First-principles data

Li2AgPb in F-43m | r2SCAN with spin-orbit coupling | mean spin splitting at the Fermi level in r2SCAN 112 meV
BaNiSi3 in I4mm | r2SCAN with spin-orbit coupling | mean spin splitting at the Fermi level in r2SCAN 21 meV